monoclinic HfO2 in P21/c, interstitial O next to interstitial O, charge +1, spin 1/2, about C1 symmetry, nucleus: Hf with 8 O at 2.08 to 2.26 Å, 2.21 Å from the atom with the most spin
functional: HSE06
remark: the isotropic part lacks core polarization
smallest-magnitude principal value of the ¹⁷⁷Hf hyperfine tensor: -13.5 MHz
¹⁷⁷Hf principal hyperfine coupling constant (middle by magnitude): -14.3 MHz
principal component of A(¹⁷⁷Hf) with the largest absolute value: -15.4 MHz

HfZrO$_{4}$ (hafnium zirconate) in Pc, no. 7, V$_\text{Hf}$-V$_\text{O}$, polar orthorhombic phase, Hf and Zr in alternate (001) planes, charge -1, spin 1/2, on the O site with 2 Hf and 1 Zr at a mean 2.11 Å, about C1 symmetry, nucleus: Hf with 7 O at 2.06 to 2.25 Å, 3.82 Å from the atom with the most spin
functional: HSE06
remark: this charge is never the stable one; the isotropic part lacks core polarization
smallest-magnitude principal value of the ¹⁷⁷Hf hyperfine tensor: -2.91 MHz
¹⁷⁷Hf principal hyperfine coupling constant (middle by magnitude): -6.55 MHz
principal component of A(¹⁷⁷Hf) with the largest absolute value: -6.77 MHz

HfSiO$_{4}$ (hafnium(IV) silicate) in I4$_{1}$/amd, no. 141, V$_\text{Hf}$-V$_\text{O}$, charge -3, spin 1/2, about Cs symmetry, nucleus: Hf with 8 O at 2.11 to 2.26 Å, 3.65 Å from the atom with the most spin
functional: HSE06
remark: the isotropic part lacks core polarization
smallest-magnitude principal value of the ¹⁷⁷Hf hyperfine tensor: 29.0 MHz
¹⁷⁷Hf principal hyperfine coupling constant (middle by magnitude): 29.2 MHz
principal component of A(¹⁷⁷Hf) with the largest absolute value: 35.7 MHz